Simulation summary

Ti2Ba5N6 in P-1, triclinic, holes in the valence band | HSE06+SOC | Seebeck coefficient S at T = 600 K and doping concentration 1e+18 cm⁻³ 753 uV/K | Seebeck coefficient S at T = 600 K and doping concentration 1e+19 cm⁻³ 555 uV/K | Seebeck coefficient S at T = 600 K and doping concentration 1e+20 cm⁻³ 356 uV/K | Seebeck coefficient S at T = 600 K and doping concentration 1e+21 cm⁻³ 156 uV/K